Simulation summary

Compound & Symmetry & Method & ε1 at 633 nm & Imaginary dielectric function ε2(633 nm) \\
\hline
Mg4GaSn4 & I4/mmm & DFT-r2SCAN & -33 & 28 \\
Zr3NiIr2ZnGa2 & #38 & DFT-r2SCAN & 5.5 & 25 \\
Zr2In3 & #43 & DFT-r2SCAN & 2.5 & 20 \\
Sc4Ir3Pt & #123 & DFT-r2SCAN & -7.9 & 11 \\
CaPt4Si2 & #136 & DFT-r2SCAN & 0.81 & 23 \\
Pd7AuGe2 & #139 & DFT-r2SCAN & -6.0 & 14 \\
TaNbB4 & #71 & DFT-r2SCAN & -14 & 19 \\
YPt2Al & Pnma & DFT-r2SCAN & 2.5 & 25 \\
TaCo4B2 & #65 & DFT-r2SCAN & -5.8 & 23 \\
TiMnFeSn & #216 & DFT-r2SCAN & 3.8 & 26 \\
VNiRuPt & Pmmm & DFT-r2SCAN & -0.51 & 51 \\
Ca3In12Sn & #123 & DFT-r2SCAN & -31 & 15 \\
Ca2ScPd3 & #123 & DFT-r2SCAN & -8.9 & 7.3 \\
CuAu3Al & #12 & DFT-r2SCAN & -14 & 9.5 \\
Ca6Ag5Ga & Cmmm & DFT-r2SCAN & -7.7 & 5.8 \\
Hf3AuC2 & #194 & DFT-r2SCAN & -0.78 & 21 \\